First-principles data

trigonal CsSb(PO4)2 [P-3, No. 147], (10-11)-oriented surface, half a layer of Cs termination above O, from the bulk band edges by r2SCAN meta-GGA -> E_vac − E_CBM 3.61 eV
triclinic CuCd2(PO4)2 [P-1, No. 2], (011)-oriented surface, Cd termination above O, from the bulk band edges by r2SCAN meta-GGA -> E_vac − E_CBM 4.53 eV